Crystal	Method	Energy change from the start [eV]
Si: silicon with 4 H added, structure 2704d3	r2SCAN	-3.20
HfO2: monoclinic HfO2 with 2 Ti and 2 H added, and 2 Hf removed, structure fdfa4b	r2SCAN	-1.31